Calculated properties

Ga$_{5}$Te$_{6}$ (C2/m)
functional: MACE-MPA-0 (machine-learned potential)
formation enthalpy: -0.24 eV per atom

Hf6WSi (Pm-3)
functional: PBEsol
V/N: 19.2 Å³ per atom

RbNaZnTe2 (C2/c)
functional: MACE-MPA-0 (machine-learned potential)
wavenumber of the lowest-lying optical phonon at the Brillouin zone centre (negative if imaginary): 23.41 1/cm

Mg4IrPtAl2 (P-6m2), +2% biaxial strain in the (0001) plane
functional: r2SCAN
V/N: 17.9 Å³ per atom

TiMo$_{2}$SiN$_{2}$ (P4mm)
functional: PBEsol
DOS within ~0.2 eV of E$_{F}$: 0.901 states/eV per atom

Mg$_{2}$GaBiO$_{6}$ (R3)
functional: PBEsol
incompressibility: 155 GPa

Mg4In2AsPN8 (Pm)
functional: HSE06
Mg-site bond length averaged over the 4 nearest neighbours: 2.073 angstrom

TiMn$_{2}$Mg (P4/mmm)
functional: PBEsol
remark: doubtful
formation enthalpy: 0.17 eV per atom